Computed values

Task: estimate the rev-vdW-DF2 result for an adlayer of CHC on the Si-terminated (110) surface of Mo3Si (surface cell area 1.35 nm²).
Answer: φ (coverage 0.7 nm⁻²) 4.71 eV, mean net charge per adsorbate from Bader analysis, coverage 0.7 per nm² -1.98 e, φ (coverage 3.0 nm⁻²) 4.44 eV, mean net charge per adsorbate from Bader analysis, coverage 3.0 per nm² -1.87 e, φ (coverage 4.4 nm⁻²) 4.29 eV and mean net charge per adsorbate from Bader analysis, coverage 4.4 per nm² -1.93 e

Task: estimate the optB88-vdW//r2SCAN+rVV10 result for H2 adsorbed on amorphous WO3 with 4.1 OH per nm² (a model of tungsten's native oxide), carrying the product of Mo(CO)6 → Mo(CO)5* + CO (1.46 nm² supercell) (remark: not checked against measurements; one patch of a glass that a learned potential made; the precursor's own reaction is doubtful).
Answer: adsorption energy for molecular (undissociated) adsorption, negative if favourable -0.15 eV

Task: estimate the HSE06 on r2SCAN geometries result for a Zn atom (bonded to 4 O; 3.50 Å from the defect) at interstitial H (charge +1; as a hydroxyl; nearest metals Zn at 2.3 Å, Zn at 2.4 Å, Zn at 2.4 Å, Zn at 2.6 Å and Zn at 2.6 Å) in amorphous InZnO_x (In/Zn = 1/3) (remark: such values missed their lab check; a learned potential made the glass).
Answer: ⁶⁷Zn quadrupole coupling constant (C_Q) -20.2 MHz

Task: estimate the RPBE result for diffusion of the Al vacancy in bulk RhAl (remark: the same calculation in r2SCAN missed its lab check).
Answer: activation energy for migration 1.95 eV

Q: What does rev-vdW-DF2//r2SCAN+rVV10 give for the reaction GeH2(g) → GeH2* (addition to dangling bonds; the Ge atom bridges the two sites) at two neighbouring rebonded atoms at a step's foot (bare Si and bare Si) on Si(001)-(2×1):H surface with SB steps of the rebonded type, bare only at the reaction site (4.73 nm² surface cell) (remark: not checked against measurements; its electronic state is in doubt; one of the step's bonds has already formed)?
A: The adsorption energy before reaction (negative if bound) is -1.95 eV.

Task: estimate the harmonic transition-state theory on RPBE//rev-vdW-DF2 result for the reaction Al(C2H5)(Cp)* → Al(C2H5)* + (Cp)* on Al-terminated θ-CuAl2(001) (remark: the saddle has no imaginary mode on a rigid slab).
Answer: log10 of the reverse rate coefficient in s⁻¹ per surface site at 300 °C, for unit coverages of the reacting species 7.8

Q: What does transition-state theory on optB88-vdW//r2SCAN+rVV10 give for the reaction Mo(C6H6)2 → C12H11Mo* + H* (by C-H scission) on clean Co(0001) surface (0.84 nm² surface unit cell, gas-phase pressure of 10 Pa) (remark: r2SCAN+rVV10 missed its lab check on sticking probabilities; a higher saddle may lie on the way; a structure isn't fully relaxed; crowded by its periodic images)?
A: The decadic logarithm of the reaction probability per incident molecule at 250 °C is 0.0.

Q: What does r2SCAN-D4//PBE0-D3(BJ) give for the gas-phase reaction Ti(MeCp)(OEt)3 → Ti(MeCp)(OEt)2 + OEt (remark: not checked against measurements)?
A: The ΔH_diss(298 K) of the bond is 362.4 kJ/mol.